{"compound": "CsLiMgS2", "space_group": "I-4m2", "method": "r2SCAN", "lattice parameter along the a axis [Å]": 4.192, "lattice parameter c [Å]": 14.17}
{"compound": "AuCuSeS3 (001)", "space_group": "P21/m", "system": "7.6 Å thin film", "method": "HSE06", "electron affinity [eV]": 4.22}
{"compound": "La6Rh11PtGa3As9", "space_group": "C222", "method": "PBEsol", "mean density of states in a window of roughly ±0.4 eV centred on EF [states/eV per atom]": 0.654}
{"compound": "GdCr2Si2", "space_group": "I4/mmm", "method": "PET-OMat-S (machine-learned potential)", "V/N [A^3/atom]": 16.5}
{"compound": "Sr3MnN3 (0001)", "space_group": "P63/m", "system": "13.0 Å thin film", "method": "PBEsol", "maximum local spin moment [μ_B]": 1.038}
{"compound": "Mg5Y", "system": "film, in (101) orientation,, thickness ≈ 13 Å, indexed as {301} in the underlying tetragonal cell", "method": "PBEsol", "WF [eV]": 3.61}
{"compound": "Hf3PtS8", "system": "V_{S}^× (site 4 of 4) in a sheet, 36-atom cell, chemical potentials of the pure elements", "method": "PET-OMat-S (machine-learned potential)", "ΔEf [eV]": 1.57}
{"compound": "K5AuCl4", "space_group": "C2/m", "method": "HSE06", "V/N [A^3/atom]": 33.5}
{"compound": "CsLaTe2", "space_group": "R-3m", "method": "SevenNet-0 (machine-learned potential)", "lowest zone-center optical phonon frequency (negative if imaginary) [cm-1]": 34.92}
{"compound": "Sr2Cu4ZnSi3", "space_group": "C222", "system": "Ge_{Si} (4-fold site), on 1 of 9 sublattice sites", "method": "r2SCAN+SOC", "remark": "doubtful: it includes the strain energy of another functional's geometry", "substitution energy E_sub [eV]": -0.13}
{"compound": "Sc3Ni2In4", "space_group": "P-6", "system": "Ga_{In} (11-fold site), on 1 of 12 sublattice sites", "method": "r2SCAN", "lattice parameter along the a axis [Å]": 7.493, "lattice parameter c [Å]": 3.497, "average distance from the dopant site to its 11 nearest neighbors [Å]": 3.060, "ΔV/V (per-atom volumes) [%]": -1.522}
{"compound": "YCd2BiO6", "space_group": "R3", "system": "V_{Cd}^× (site 1 of 2), 40-atom cell, chemical potentials of the pure elements", "method": "r2SCAN", "ΔEf [eV]": 5.85}
{"compound": "Ca3MoO6", "space_group": "R-3", "system": "V substituting for Mo (site 2 of 2), 1 in 4", "method": "r2SCAN", "lattice parameter along the a axis [Å]": 9.314, "lattice parameter c [Å]": 10.95, "average distance from the dopant site to its 6 nearest neighbors [Å]": 1.888, "ΔV/V (per-atom volumes) [%]": -0.578}
{"compound": "ZnN6", "space_group": "C2", "system": "Mg_{Zn}, on 1 of 6 sublattice sites", "method": "r2SCAN", "substitution energy E_sub [eV]": -2.16}
{"compound": "Zr3NbBi", "system": "(001) film, about 11 Å thick (on the ordered crystal's own axes)", "method": "WC", "mean density of states in a window of roughly ±0.2 eV centred on EF [states/eV per atom]": 1.299}
{"compound": "HfZr5P2As2", "space_group": "Cm", "method": "PBEsol", "mean density of states in a window of roughly ±0.4 eV centred on EF [states/eV per atom]": 0.622, "energy relative to the composition-weighted average of Hf3PAs and Zr3PAs in their Cmcm forms [meV/atom]": 2.594}